Cd2TeS (No. 115) by RPBE+D3 => calculated energy gap 0.64 eV
intermetallic RuNi (No. 123), (110) face, 16.5 Å film by PBEsol => calculated energy gap 0.00 eV
MgCd2SeTe2 (No. 156), (11-20) face, 4.5 Å film by LDA => calculated energy gap 2.13 eV
Ga3SbS4 (No. 139), (100) face, 5.5 Å film by LDA => calculated energy gap 0.00 eV